SrPb2Te2Se (C2) / PBEsol / energy of mixing from SrPb2Te3 and SrPb2Se3 in the Immm structure 13.33 meV/atom
SrPb2TeSe2 (Imm2) / HSE06 (remark: doubtful: it includes the strain energy of another functional's geometry) / energy of mixing from SrPb2Te3 and SrPb2Se3 in the Immm structure 15.66 meV/atom